Computed values

1. amorphous ternary oxide containing indium and gallium in a mole ratio of 3 to 1, O atom (bonded to 4 In; 3.46 Å from the defect) at an O vacancy (charge 0; the missing O was bonded to 4 In; nearest metals In at 1.7 Å, In at 2.2 Å, In at 2.4 Å, In at 2.8 Å and In at 3.3 Å): r²SCAN (remark: not checked against measurements; a learned potential made the glass; it may ionize in a larger cell; with the core hole its sign may differ) initial-state oxygen 1s core-electron binding energy minus its mean value in the film without defects 0.10 eV, initial-state O 1s core-level binding energy shift relative to the same atom in the defect-free structure -0.12 eV
2. surface reaction C5H5* + O* → cyclo[CCHCHCHCH]* + OH* over Cu(111): r²SCAN+rVV10//rev-vdW-DF2 (remark: the same calculation in rev-vdW-DF2 missed its lab check) energy barrier measured from the isolated adsorbed reactants 1.18 eV
3. amorphous ternary oxide containing gallium and zinc in a mole ratio of 1 to 2, O atom (neighbours Ga at 1.83 Å (which has 4 O), Zn at 1.92 Å (3 O), Zn at 2.03 Å (4 O); 2.67 Å from the defect) at an O vacancy holding one H (charge -1; as H on metal; the missing O was bonded to 1 Ga and 3 Zn; nearest metals Zn at 1.3 Å, Ga at 1.7 Å, Zn at 2.0 Å, Zn at 2.1 Å and Zn at 3.2 Å): r²SCAN (remark: not checked against measurements; a learned potential made the glass; it may ionize in a larger cell; metals trap two of the electrons, and in HSE06 such forms are almost never as stable as charge +1; without the cell's charged background, about 0.2 eV higher per unit of positive charge; with the core hole its sign may differ) initial-state oxygen 1s core-electron binding energy minus its mean value in the film without defects -0.73 eV, initial-state O 1s core-level binding energy shift relative to the same atom in the defect-free structure -0.58 eV
4. the first intermediate in the aqueous cleavage of the Si-O bond of Si(NH2)3-OSiH3 (a cluster model of silicon oxynitride) by H3PO4 with H3O⁺, 3 further explicit waters, etchant at 1 mol/L, its parts already together, associative path; at this point: adduct: ωB97M-V/SMD//B3LYP-D4 WBI of the Si–O bond to the leaving group 0.71, IAO atomic charge at the Si centre 1.81 e, partial charge on the leaving oxygen from intrinsic atomic orbital analysis -1.01 e
5. decomposition of AlH(CH3)2* to Al(CH3)2* + H* over Al/Rh-terminated RhAl(110) in the presence of preadsorbed atomic chlorine (5.9 atoms/nm²), 1.01 nm² of surface per periodic cell: RPBE//rev-vdW-DF2 (remark: the layer rearranges into a higher form than its reference, and a lower one may exist) reverse Ea relative to isolated adsorbed products 0.18 eV, ETS − E(gas-phase reactant) -0.91 eV
6. gas-phase dissociative ionization e⁻ + SbCl2(NHtBu) → SbCl(NHtBu) + Cl⁺ + 2 e⁻: PBE0-D3(BJ)//ωB97X-D3(BJ) (remark: not checked against measurements) 0 K thermochemical limit for the reaction 16.47 eV
7. HfZrO4 in Pc, Ga dopant on a Hf site paired with a Ta dopant on a Hf site (GaHf–TaHf), polar orthorhombic phase, Hf and Zr in alternate (001) planes, charge -2, atom: Ta with 7 O at 1.90 to 2.17 Å, part of the defect: r²SCAN ΔSCF (remark: such values missed their lab check, which had only other elements; the frozen core may make Ta's shifts 10 to 20% too large; less sure, as charge may have moved towards the hole) Ta 4f BE shift referenced to the tantalum-on-hafnium defect with charge +1 -1.66 eV, final-state relaxation contribution to the Ta 4f BE shift (reference: Ta on the Hf sublattice at charge +1) -0.54 eV
8. ruthenium interstitial in amorphous WO3, averaged over cells with only the lowest-energy site of each counted: r²SCAN (remark: not checked against measurements; a learned potential made the glass; charge or spin leaves the guest in some cells) (2+/+) CTL above the VBM 2.42 eV
9. Ni-doped Σ9 (114)[1-10] symmetric tilt grain boundary of fcc Rh, one segregated atom for every 1.23 nm² of boundary: r²SCAN (remark: not checked against measurements; the host has moments that may be an artifact; the fracture surfaces are metastable) solute segregation energy at the fracture surface, lowest-energy site of both surfaces, relative to a substitutional site in bulk Rh (negative means attraction to the surface) -0.35 eV
10. p(2×2)-reconstructed clean Ge(100) with buckled dimers, recoil ejection of Ge from the surface, one trajectory, outermost Ge atom holding 3 Ge-Ge bonds to the surface given 11.08 eV at 50° from the outward surface normal, random unshadowed azimuth, cell area 1.28 nm², T = 0 K: r²SCAN molecular dynamics rise in potential energy 14.84 fs into the simulation 1.24 eV, rise in potential energy 31.52 fs into the simulation 3.10 eV, rise in potential energy 52.01 fs into the simulation 4.14 eV, rise in potential energy 73.75 fs into the simulation 4.65 eV, rise in potential energy 100.67 fs into the simulation 4.75 eV, rise in potential energy 127.54 fs into the simulation 4.64 eV
11. Si_B-doped cubic BN (F-43m) at 6.25% B-site occupancy (5.3×10^21 cm^-3), without spin-orbit coupling, periodic arrangement of neutral dopant atoms, undoped bulk r2SCAN cell dimensions: TASK on r²SCAN geometries (remark: not checked against measurements) rigid-band EF − E_CBM of the pure host at equal electron concentration 1.193 eV, N(EF) of the undoped host with rigid bands filled to the same electron concentration 7.5e+21 per eV per cm³
12. zinc-blende InP in F-43m, antisite P on the In sublattice (PIn), charge +1, Td symmetry, local vibrational mode: the highest of 4, mostly of atoms other than the defect's P, 2-fold degenerate, in a phonon gap: RPBE at r²SCAN's lattice (remark: its lab check passed, but had no case like this; the structure changed as it relaxed; the cell may be too small) harmonic mode frequency ω (64-site supercell, Brillouin zone sampled at one point) 282 1/cm